DFT results

Si39C41 (P-4) by hybrid DFT (HSE06) => calculated band gap 2.21 eV
Ba2Ta7O9S (No. 107) by DFT (r2SCAN) => calculated band gap 0.00 eV
In3AlSb2As2 (No. 17) by r2SCAN+rVV10 => net magnetic moment μ 0.00 μB/atom
Ga(OH)2Cl (No. 15) by DFT (r2SCAN) => calculated band gap 5.16 eV
PdSe (palladium(II) selenide) (No. 84) by r2SCAN+rVV10 => net magnetic moment μ 0.00 μB/atom
WMoGa2B2 (No. 59) by DFT (r2SCAN) => rigidity modulus 137 GPa, Young's modulus (Y) 345 GPa
LiAc2AgO4 (No. 4) by DFT (r2SCAN) => net magnetic moment μ 0.00 μB/atom
K3In2AlTe6 (No. 140) by r2SCAN+rVV10 => rigidity modulus 14 GPa, Young's modulus (Y) 36 GPa